{"formula": "Rb2AuLiSe2", "sg": "C2/m", "xc": "DD-r2SCANH", "calculated E_g (direct) [eV]": 3.893}